First-principles data

At the r2SCAN+rVV10 with HSE06 band edges level, a cubic HfIr<sub>3</sub>(100)/rhombohedral Ba<sub>2</sub>NF(10-14) Schottky contact (remark: this method failed a lab check: a barrier's change between two metals on one substrate) shows an n-type SBH of 0.57 eV and a p-type SBH of 1.27 eV.
According to r2SCAN with HSE06 band edges, the V<sub>3</sub>B<sub>2</sub>/H-terminated diamond(001) interface (remark: this method failed its lab check) has an n-type SBH of 4.94 eV and a p-type SBH of 0.36 eV.